Calculated properties

We ran rSCAN on Ni2SiGe in P21 (remark: doubtful: it includes the strain energy of another functional's geometry) and found that its energy of mixing from NiSi and NiGe in the P213 structure is 23.16 meV/atom. We ran DFT (LDA) on ordered NiSi$_{0.125}$Ge$_{0.875}$ in R3 (remark: doubtful: it includes the strain energy of another functional's geometry) and found that its energy of mixing from NiSi and NiGe in the P213 structure is 5.275 meV/atom.